Simulation summary

r2SCAN+rVV10 predicts that Ta(NtBu)(NEt2)3 adsorbed on a free monolayer of WS2 (coverage 0.72 × 10¹⁴ cm⁻², molecular state) has a min. nonbonded d(H···S), H in adsorbate, S in surface of 2.72 Å.